Crystal & Space group & System & Theory & Result \\
\hline
BaFNSr & R3m, no. 160 & - & r²SCAN & phonon free energy at 50 K 33 meV atom⁻¹; phonon free energy at 100 K 28 meV atom⁻¹; phonon free energy at 200 K 9 meV atom⁻¹; phonon free energy at 298 K -21 meV atom⁻¹; phonon free energy at 600 K -155 meV atom⁻¹; phonon free energy at 1000 K -392 meV atom⁻¹ \\
NiO$_6$Pt$_2$ & P$\bar{3}$1m, no. 162 & - & r²SCAN+U & pressure coefficient of the highest-frequency mode 4.7 cm-1/GPa; mode Grüneisen parameter of the highest-frequency phonon 1.11; lowest mode Grüneisen constant from 50 cm-1 upwards 0.12; bulk modulus B 156 GPa \\
LiO$_5$TeV & P2$_1$2$_1$2$_1$, no. 19 & temp. 300 K & r²SCAN & median mean free path Λ of thermal energy carriers 13 nm; median group velocity v$_g$ of the heat carriers 2.3 km/s; median relaxation time τ of the heat carriers 5.6 ps \\
Al$_2$BaO$_7$Sb$_2$ & R32, no. 155 & - & r²SCAN & pressure coefficient of the highest-frequency mode 10.9 cm-1/GPa; mode Grüneisen parameter of the highest-frequency phonon 0.65; lowest mode Grüneisen constant from 50 cm-1 upwards -1.4; bulk modulus B 59 GPa \\
FeP$_4$Si$_4$ & P1, no. 1 & - & r²SCAN & ν of the strongest IR band 321 1/cm; intensity of the strongest IR band 540 km/mol; infrared intensity sum 3907 km/mol; highest LO frequency of the IR-active modes 531 1/cm \\
AgO$_4$PtRh & Imma, no. 74 & - & r²SCAN & mean Ag on-site force constant 69 N/m; mean Pt on-site force constant 624 N/m; mean Rh on-site force constant 495 N/m; mean O on-site force constant 246 N/m \\
O$_4$PbZr & I4$_1$md, no. 109 & - & r²SCAN & ordinary refractive index 2.292; n$_c$ 2.426 \\
Cd$_2$MgSSe$_2$ & Cmc2$_1$, no. 36 & - & r²SCAN+rVV10 & highest lattice vibrational frequency 373 1/cm; highest zone-center longitudinal optical phonon frequency 373 1/cm; average phonon frequency ⟨ω⟩ 164 1/cm; Debye temperature from the first moment of the phonon density of states 315 K; largest gap in the phonon spectrum 13 1/cm; zero-point energy 30.6 meV atom⁻¹ \\